Simulation summary

Hf<sub>2</sub>CoCu<sub>3</sub>Al<sub>2</sub> [P3m1]
functional: r²SCAN
cell parameter a: 4.132 Å
lattice parameter c: 7.977 Å
crystal density: 9.300 g/cm^3
mean NN distance: 2.509 Å
minimum distance from Cu to its nearest neighbors: 2.476 Å
longest Cu bond length in the first coordination shell: 2.769 Å

PtS<sub>2</sub>F<sub>2</sub> [C2/m], P = 1.5 GPa
functional: optB88-vdW
theoretical VBM–CBM gap: 0.0 eV